DFT results

r2SCAN predicts that the (010) face of BrTe₂ThTl (space group #11) (6.7 Å film) has a calculated bandgap of 1.44 eV.

r2SCAN gives C₃FeSc₃ (space group #63) a density of states within about 0.4 eV of the Fermi energy of 0.478 states/eV per atom, a spin polarization around the Fermi energy of -0.70 % and a maximum site-projected spin moment of 1.295 μB.

PET-OMat-S (machine-learned potential) predicts that BaPt (space group #194) has a ΔH_f of -0.74 eV/atom.

MS0 gives the (110) face of Al₃AuRu₂ (space group #123) (10.9 Å film) a density of states within about 0.2 eV of the Fermi energy of 0.288 states/eV per atom.

HSE06 gives neutral antisite cobalt on the platinum sublattice (Co_Pt) in CoIr₂Pt (space group #160) (36-atom cell) a density of states within about 0.4 eV of the Fermi energy of 0.586 states/eV per atom, a spin polarization around the Fermi energy of 0.33 %, a total spin magnetic moment of the cell of 25.4 μB and a maximum site-projected spin moment of 2.342 μB.

LDA gives the (010) face of Ca₃Ga₂Ge₄ (space group #12) (6.1 Å film) (remark: doubtful: the cells may differ in a second way, such as a distortion that only some of them made, so their differences needn't come from the stated change) a density of states within about 0.2 eV of the Fermi energy of 0.429 states/eV per atom.

HSE06 gives the (100) surface of Ti3CuGa3 (space group C2/m) (9.8 Å film) a work function Φ of 3.78 eV.

rev-vdW-DF2 predicts that a neutral S-on-Sn antisite in 2H-SnS2 (space group P-3m1) (27-atom cell, Sn-rich) has a defect formation enthalpy ΔH_f of 3.44 eV.

PBEsol gives Bi substituting for Ta in Ta2Nb2MoP5 (space group P-6m2) (1 in 6) a density of states within about 0.4 eV of the Fermi energy of 0.358 states/eV per atom.

r2SCAN predicts that Cd substituting for Sc in ScInGaN3 (space group Cc) (1 in 6) has a lattice parameter a of 10.30 Å, a b-axis lattice constant of 5.959 Å, a c lattice constant of 5.376 Å, a ⟨d⟩ from the doped site to its 4 NNs of 2.244 Å and a volume change per atom of 0.779 %.

r2SCAN gives a neutral hafnium-site vacancy (V_Hf) in a sheet of HfS₄Zr (24-atom cell) a valence band maximum below the vacuum level of 6.60 eV.

HISS gives Al₅Rh (space group #140) a density of states within about 0.4 eV of the Fermi energy of 0.207 states/eV per atom.